crystal & symmetry & functional & BSE-calculated electron–hole binding energy of the lowest-lying spin-singlet exciton [eV] & first bright exciton energy above S_1 [meV] & first bright exciton's total oscillator strength [per nm³] & oscillator strength of the first bright exciton along its strongest polarization direction [per nm³] & singlet-triplet splitting of the lowest excitons [meV] \\
\hline
(NO2)NO2Cl2F4 & Pm & the Bethe-Salpeter equation (on r²SCAN's bands) & 4.526 & 3258 & 0.10 & 0.3 & 1184.6 \\